## BAl5N5P [P3m1]
PET-OMAD-S (machine-learned potential) results
lowest optical phonon at the zone centre (negative if imaginary): 95.22 cm⁻¹

## hexagonal SnReSe4 [P-6m2], fixed SnReS4 cell
rev-vdW-DF2 results
mean distance to the nearest neighbour: 2.612 Å
mean distance from the Se site to its 3 nearest neighbours: 2.612 Å

## orthorhombic TaNbMoP3 [Amm2], uniaxially strained by +2% along [100]
DFT (r2SCAN) results
density of states within about 0.4 eV of the Fermi level: 0.354 states/eV per atom
energy relative to the unstrained cell: 6.068 meV/atom
uniaxial stress, positive in tension: 6.310 GPa

## orthorhombic YAl2N3 [Cmc21], +2% [010] uniaxial strain, lateral dimensions fixed
HSE06@PBE results
calculated smallest direct gap: 3.714 eV